Calculations on Zr2Co2Ni (Immm) with DFT-PBEsol (remark: without LO-TO splitting) yield a maximum zone-center phonon frequency (no LO-TO splitting) of 281 1/cm.
Calculations on MgZrNi4 (F-43m, no. 216) with PET-OMat-S (machine-learned potential) (remark: without LO-TO splitting) yield a maximum zone-center phonon frequency (no LO-TO splitting) of 351 1/cm.
Calculations on AgIn2NiBiSb (C2, no. 5) (P = 2 GPa) with DFT-PBEsol (remark: without LO-TO splitting) yield a maximum zone-center phonon frequency (no LO-TO splitting) of 174 1/cm.
With PET-OMat-S (machine-learned potential), we obtain for ScZrCoZn (P4mm) (remark: without LO-TO splitting) a maximum zone-center phonon frequency (no LO-TO splitting) of 235 1/cm.